rev-vdW-DF2//r2SCAN+rVV10 predicts that tricarbonyl(trimethylenemethane)ruthenium adsorbed on a full inhibitor layer of benzaldehyde (bound by benzaldehyde → C7H5O* + ½ H2; 2.5 per nm²) on clean (0001) facet of Ru (slab cell with a surface area of 1.57 nm²) (remark: not checked against measurements) has an adsorption energy for molecular (undissociated) adsorption, negative if favorable of -0.61 eV.

ωB97M-V//r2SCAN+rVV10 gives dimethylbis(methylcyclopentadienyl)hafnium adsorbed on a full inhibitor layer of aniline (bound by aniline + OH* → C6H6N* + H2O; 4.2 per nm²), less one molecule per cell, on amorphous HfO2 with 6.7 OH per nm² (1.19 nm² cell) (remark: not checked against measurements; one patch of a glass that a learned potential made) an adsorption energy for molecular (undissociated) adsorption, negative if favorable of -0.98 eV.

rev-vdW-DF2//r2SCAN+rVV10 predicts that bis(cyclopentadienyl)ruthenium adsorbed on a full inhibitor layer of (dimethylamino)trimethylsilane (bound by SiMe3(NMe2) + H* → SiC3H9* + C2H7N; 2.8 per nm²), less one molecule per cell, on amorphous SiO2 film surface with an areal OH density of 4.1/nm² (slab cell with a surface area of 1.45 nm²) (remark: not checked against measurements; one patch of a glass that a learned potential made; the slab has a lower form) has an adsorption energy for molecular (undissociated) adsorption, negative if favorable of -0.64 eV.

r2SCAN+rVV10 predicts that bis(2,4-dimethylpentadienyl)ruthenium adsorbed on a full inhibitor layer of acetylacetone (enol) (bound by Hacac + NH2* → C5H7O2* + NH3; 3.4 per nm²) on amorphous Si3N4 film surface with NH2 and NH site densities of 4.3 and 4.3 nm⁻², respectively (slab cell with a surface area of 1.16 nm²) (remark: not checked against measurements; one patch of a glass that a learned potential made; the slab has a lower form) has an adsorption energy for molecular (undissociated) adsorption, negative if favorable of -0.69 eV.

RPBE//r2SCAN+rVV10 predicts that Si(NCO)4 adsorbed on clean (110) facet of Mo (slab cell with a surface area of 1.12 nm²) (remark: not checked against measurements) has an adsorption energy for molecular (undissociated) adsorption, negative if favorable of -1.79 eV.

rev-vdW-DF2//r2SCAN+rVV10 gives MoOCl4 adsorbed on a full inhibitor layer of (dimethylamino)trimethylsilane (bound by SiMe3(NMe2) → SiC5H14N* + ½ H2; 2.0 per nm²) on clean (110) facet of W (slab cell with a surface area of 1.48 nm²) (remark: not checked against measurements; the inhibitors move aside, over an unknown barrier) an adsorption energy for molecular (undissociated) adsorption, negative if favorable of -4.04 eV.

rev-vdW-DF2//r2SCAN+rVV10 predicts that bis(ethylbenzene)molybdenum adsorbed on a full inhibitor layer of 3-hexyne (bound by hexyne → C6H9* + ½ H2; 2.8 per nm²), less one molecule per cell, on bare TiN(100) (1.78 nm² cell) (remark: not checked against measurements; a structure isn't fully relaxed) has an adsorption energy for molecular (undissociated) adsorption, negative if favorable of -0.85 eV.

optB88-vdW//r2SCAN+rVV10 predicts that bis(cyclopentadienyl)dihydridomolybdenum adsorbed on clean (111) facet of Cu (slab cell with a surface area of 0.88 nm²) (remark: not checked against measurements) has an adsorption energy for molecular (undissociated) adsorption, negative if favorable of -1.22 eV.

optB88-vdW//r2SCAN+rVV10 predicts that HfCl4 adsorbed on a-Al2O3 (F coverage: 7.2 nm⁻²) (slab cell with a surface area of 1.11 nm²) (remark: not checked against measurements; includes a rearrangement of the surface; one patch of a glass that a learned potential made; the slab has a lower form) has an adsorption energy for molecular (undissociated) adsorption, negative if favorable of -1.41 eV.